Compound & System & Functional & Remark & C–As interatomic distance (4 closest As neighbours) [Å] & C–As bond-stretching force constant (4 nearest As neighbours) [eV/Å²] \\
\hline
cubic BAs & carbon at the boron position (C$_{\mathrm{B}}$), defect charge of +1 & r2SCAN & - & 2.05 & 6.1 \\
zincblende AlAs & carbon at the aluminum position (C$_{\mathrm{Al}}$), defect charge of -1 & PBEsol & from a small supercell, whose images affect the defect strongly & 2.18 & 3.2 \\